When GaP (F-43m) with Ge on 3.12% of the Ga sites (7.7×10²⁰ cm⁻³) (periodic array of neutral dopants, at the undoped r2SCAN lattice, site symmetry -43m) is calculated with DFT-r2SCAN (remark: not checked against measurements), the mean nearest-neighbor distance of Ge is 2.386 Å, the displacement of Ge from the lattice site is 0.00 Å and the mean nearest-neighbor distance of the replaced atom in the undoped host is 2.361 Å.